DFT results

formula  case  theory  remark  result
amorphous indium-gallium oxide (1:1 In:Ga)  O atom (bonded to 3 In; 3.09 Å from the defect) at an O vacancy (charge 0; the missing O was bonded to 3 In and 1 Ga; nearest metals Ga at 1.6 Å, In at 2.1 Å, In at 2.3 Å, In at 2.6 Å and In at 3.2 Å)  HSE06 on r2SCAN geometries  such values missed their lab check; a learned potential made the glass  oxygen-17 quadrupolar coupling C_Q 6.38 MHz
amorphous gallium-zinc oxide (1:1 Ga:Zn)  O atom (bonded to 1 Ga and 2 Zn; 3.22 Å from the defect) at an O vacancy (charge 0; the missing O was bonded to 2 Ga and 1 Zn; nearest metals Ga at 1.2 Å, Ga at 1.7 Å, Zn at 2.7 Å, Ga at 3.1 Å and Zn at 3.3 Å)  HSE06 on r2SCAN geometries  such values missed their lab check; a learned potential made the glass  oxygen-17 quadrupolar coupling C_Q 4.82 MHz
In2O3 (amorphous)  O atom (bonded to 3 In at 2.10 to 2.23 Å), defect-free, melt-quenched sample 7  LAK on r2SCAN geometries  such values missed their lab check; a learned potential made the glass  oxygen-17 quadrupolar coupling C_Q 4.63 MHz
amorphous gallium-zinc oxide (1:5 Ga:Zn)  O atom (bonded to 1 Ga and 2 Zn; to 1 Ga and 3 Zn without the defect; 3.38 Å from the defect) at interstitial H (charge +1; as a hydroxyl; nearest metals Zn at 2.5 Å, Zn at 2.5 Å, Ga at 2.7 Å, Zn at 2.9 Å and Zn at 3.3 Å)  LAK on r2SCAN geometries  such values missed their lab check; a learned potential made the glass  oxygen-17 quadrupolar coupling C_Q 4.40 MHz
amorphous In-Ga-Zn oxide (In:Ga:Zn = 3:1:1)  O atom (bonded to 3 In and 1 Zn at 1.92 to 2.28 Å), defect-free, quenched sample 6  r2SCAN with semicore states  such values missed their lab check; a learned potential made the glass  oxygen-17 quadrupolar coupling C_Q -1.05 MHz
amorphous In-Zn oxide (In:Zn = 5:1)  O atom (bonded to 4 In at 2.11 to 2.44 Å), defect-free, quenched sample 4  r2SCAN with semicore states  such values missed their lab check; a learned potential made the glass  oxygen-17 quadrupolar coupling C_Q 2.09 MHz
amorphous gallium-zinc oxide (5:1 Ga:Zn)  O atom (bonded to 2 Ga and 1 Zn; 2.37 Å from the defect) at interstitial H (charge -1; as H on metal; nearest metals Zn at 1.7 Å, Ga at 1.7 Å, Zn at 2.5 Å, Ga at 2.9 Å and Ga at 3.1 Å)  r2SCAN  such values missed their lab check; a learned potential made the glass; usually not the lowest form at this charge  oxygen-17 quadrupolar coupling C_Q 5.80 MHz; electric-field-gradient (EFG) asymmetry η 0.36
amorphous multicomponent oxide with In, Ga and Zn cations in a mole ratio of 2:1:3  O atom (bonded to 2 Ga and 1 Zn; 3.13 Å from the defect) at an O vacancy holding one H (charge +1; as H on metal; the missing O was bonded to 3 In; nearest metals In at 2.1 Å, In at 2.2 Å, In at 2.6 Å, Ga at 2.7 Å and Ga at 3.2 Å)  r2SCAN  such values missed their lab check; a learned potential made the glass  oxygen-17 quadrupolar coupling C_Q 4.76 MHz; electric-field-gradient (EFG) asymmetry η 0.29